IrO2 [P42/mnm] was studied in LAK, where its density of states within about 0.2 eV of the Fermi level equals 0.519 states/eV per atom.

Within PBE+U, K4Mn2O5 [P2_1/c] is found to have a largest spin moment on one atom of 3.980 μB.